Computed values

Task: estimate the r²SCAN result for the (100) surface of YbMgGe in Pnma (14.4 Å film).
Answer: workfunction 2.2 eV

Task: estimate the HSE result for ZrAu (110) in P4/mmm (10.7 Å film).
Answer: workfunction 3.8 eV

Q: What does HSE give for Nb4InC2Bi (11-20) in P-6m2 (8.1 Å film)?
A: The workfunction is 3.9 eV.

Task: estimate the rev-vdW-DF2 result for Zr2Co2Sn (100) in Cmmm (7.7 Å film).
Answer: workfunction 4.1 eV

Q: What does HSE12 give for a (010) film of Ti5In (about 12 Å thick)?
A: The workfunction is 4.0 eV.

Task: estimate the GGA-PBEsol result for the (0001) surface of ScTi3In3 in P63/m (4.7 Å film).
Answer: workfunction 4.2 eV

Task: estimate the r²SCAN result for the (100) surface of YPd2Sn2 in P4/nmm (8.8 Å film).
Answer: workfunction 4.3 eV

Q: What does r²SCAN give for ScPdP (001) in Pnma (14.9 Å film)?
A: The workfunction is 3.0 eV.

Task: estimate the HISS result for Sc4Rh2Ga (0001) in R-3m (14.5 Å film).
Answer: workfunction 2.7 eV

Q: What does r²SCAN+rVV10 give for CoSn4 (101) in P4/nbm (8.3 Å film)?
A: The workfunction is 4.5 eV.

Task: estimate the LDA result for ScNi2Sb (10-10) in P6_3/mmc (7.2 Å film).
Answer: workfunction 3.9 eV

Task: estimate the HISS result for YGaGe (11-20) in P3m1 (8.2 Å film) (remark: doubtful).
Answer: workfunction 4.2 eV